Calculated properties

Crystal	Symmetry	System	Method	Remark	Result
monoclinic cobalt nickel silicide (CoNiSi2)	P21	(0 0 1) surface plane, slab thickness = 4.4 Å	DFT-PBEsol	-	density of states within about 0.2 eV of the Fermi energy 0.536 states/eV per atom
RuIr	-	(110) film, about 8 Å thick ({100} on the underlying cubic axes)	DFT-PBEsol	-	density of states within about 0.2 eV of the Fermi energy 1.227 states/eV per atom
BaCd2Sb2	P-3m1	-	PBE+D4	doubtful	density of states within about 0.2 eV of the Fermi energy 0.044 states/eV per atom
ThCr2Si2-type Co2LaP2	-	(1 0 1) surface plane, slab thickness = 7.1 Å	DFT-PBE	-	density of states within about 0.2 eV of the Fermi energy 0.621 states/eV per atom; maximum local spin moment 0.002 μB
Ag	-	film with its surfaces parallel to the (001) planes, around 8 Å in thickness	DFT-PBEsol	-	density of states within about 0.2 eV of the Fermi energy 0.291 states/eV per atom
MoPt2	-	(001) film, about 12 Å thick, with Ni for the outermost Pt	optB88-vdW	-	density of states within about 0.2 eV of the Fermi energy 1.033 states/eV per atom
tetragonal lanthanum copper silicide (LaCu2Si2)	I4/mmm	(1 0 0) surface plane, slab thickness = 4.1 Å	DFT-PBEsol	-	density of states within about 0.2 eV of the Fermi energy 0.428 states/eV per atom
rocksalt ScSb	Fm-3m	(0 0 1) surface plane, slab thickness = 14.7 Å	DFT-PBEsol	-	density of states within about 0.2 eV of the Fermi energy 0.184 states/eV per atom
tetragonal zirconium titanium cobalt silicide (ZrTiCoSi2)	I-4m2	(1 0 0) surface plane, slab thickness = 5.6 Å	revPBE	-	density of states within about 0.2 eV of the Fermi energy 0.781 states/eV per atom; DOS spin polarization near EF -6.00 %; maximum local spin moment 0.820 μB
cubic Nb	Im-3m	-	DFT (r2SCAN)	-	density of states within about 0.2 eV of the Fermi energy 1.399 states/eV per atom; Fermi velocity averaged over the Fermi surface 6.060 10⁵ m/s
orthorhombic scandium tantalum boride (ScTaB2)	Pmn21	(1 0 0) surface plane, slab thickness = 4.7 Å	DFT-PBEsol	-	density of states within about 0.2 eV of the Fermi energy 0.557 states/eV per atom
rhombohedral intermetallic CoPd	R-3m	(11-20) surface plane, slab thickness = 5.4 Å	DFT-PBE	-	density of states within about 0.2 eV of the Fermi energy 1.284 states/eV per atom; DOS spin polarization near EF -78.46 %; maximum local spin moment 2.088 μB
orthorhombic manganese iridium boride (MnIrB4)	Pmm2	-	DFT-PBE	-	density of states within about 0.2 eV of the Fermi energy 0.313 states/eV per atom; Hill shear modulus 151.0 GPa; E_VRH 385.3 GPa; VRH Poisson's ratio 0.275; aggregate compressional wave velocity VP 7.234 km/s; S-wave velocity of the polycrystalline material 4.028 km/s
TiIrSi2	Pmn21	(100) surface, 3.9 Å film	DFT-PBEsol	-	density of states within about 0.2 eV of the Fermi energy 0.943 states/eV per atom
tetragonal hafnium nitride (Hf4N3)	I4/mmm	(1 0 0) surface plane, slab thickness = 4.5 Å	DFT-PBEsol	-	density of states within about 0.2 eV of the Fermi energy 0.466 states/eV per atom
monoclinic tantalum tungsten molybdenum nitride (Ta2WMoN4)	Cm	(0 1 0) surface plane, slab thickness = 4.6 Å	DFT-PBEsol	-	density of states within about 0.2 eV of the Fermi energy 0.368 states/eV per atom
trigonal intermetallic CoNiCu	P3m1	(11-20) surface plane, slab thickness = 3.7 Å	DFT-PBEsol	-	density of states within about 0.2 eV of the Fermi energy 1.322 states/eV per atom; DOS spin polarization near EF -71.96 %; maximum local spin moment 1.894 μB
MgCuAs	P4/nmm	(001) surface, 6.2 Å film	DFT-PBE	doubtful	density of states within about 0.2 eV of the Fermi energy 0.060 states/eV per atom
HfNb2TiC4	C2/m	-	DFT-PBEsol	-	density of states within about 0.2 eV of the Fermi energy 0.315 states/eV per atom
body-centered cubic Au	-	-	PBE+rVV10L	doubtful	density of states within about 0.2 eV of the Fermi energy 0.280 states/eV per atom
monoclinic intermetallic CuAl4	C2/m	-	PBE+D3	-	density of states within about 0.2 eV of the Fermi energy 0.343 states/eV per atom
tetragonal nickel lead phosphide (NiPb3P4)	I-42m	(1 0 0) surface plane, slab thickness = 8.9 Å	DFT-PBE	-	density of states within about 0.2 eV of the Fermi energy 0.436 states/eV per atom
cubic zirconium boride (ZrB12)	Fm-3m	(0 0 1) surface plane, slab thickness = 7.4 Å	DFT-PBEsol	-	density of states within about 0.2 eV of the Fermi energy 0.224 states/eV per atom
cubic lanthanum boride (LaB6)	Pm-3m	(1 1 1) surface plane, slab thickness = 9.5 Å	PW91	-	density of states within about 0.2 eV of the Fermi energy 0.085 states/eV per atom
NbPS	Immm	(001) surface, 17.8 Å film	DFT-PBE	-	density of states within about 0.2 eV of the Fermi energy 0.425 states/eV per atom
HfTaN2	P-6m2	(11-20) surface, 7.5 Å film	DFT-PBEsol	-	density of states within about 0.2 eV of the Fermi energy 0.556 states/eV per atom
hexagonal close-packed Rh	-	(0001) surface plane, slab thickness = 6.5 Å	DFT (LDA)	-	density of states within about 0.2 eV of the Fermi energy 2.004 states/eV per atom
rutile-type PdF2	P42/mnm	-	DFT-PBEsol	-	density of states within about 0.2 eV of the Fermi energy 0.764 states/eV per atom
2H-NbS2	P63/mmc	sheet, 2 layers	rVV10	-	density of states within about 0.2 eV of the Fermi energy 0.960 states/eV per atom
FePt2Ni4	R-3m	(11-20) surface, 4.0 Å film	DFT-PBE	-	density of states within about 0.2 eV of the Fermi energy 1.495 states/eV per atom; DOS spin polarization near EF -69.48 %; maximum local spin moment 3.060 μB
tetragonal copper oxide (CuO)	P42/mmc	-	PBE+D3(BJ)	-	density of states within about 0.2 eV of the Fermi energy 0.561 states/eV per atom; Fermi velocity averaged over the Fermi surface 2.937 10⁵ m/s
hexagonal Ta2AsP	P-6m2	(11-20) surface plane, slab thickness = 6.7 Å	DFT-PBE	doubtful	density of states within about 0.2 eV of the Fermi energy 0.235 states/eV per atom